Computed values

diffusion Monte Carlo on cohesion (with LDA's fixed nodes, against r2SCAN) predicts that Be₃P₂ (space group I4₁/acd) has a diffusion Monte Carlo correction to the cohesive energy of -0.32 eV/atom. diffusion Monte Carlo on cohesion (with LDA's fixed nodes, against r2SCAN) predicts that AsLaO₃ (space group P2₁/m) has a diffusion Monte Carlo correction to the cohesive energy of 0.16 eV/atom. diffusion Monte Carlo on cohesion (with LDA's fixed nodes, against r2SCAN) gives Br₆Cs₂LiSc (space group P-3m1) a diffusion Monte Carlo correction to the cohesive energy of 0.07 eV/atom. diffusion Monte Carlo on cohesion (with LDA's fixed nodes, against r2SCAN) gives anti-Ruddlesden–Popper As₂Ca₄O a diffusion Monte Carlo correction to the cohesive energy of -0.20 eV/atom.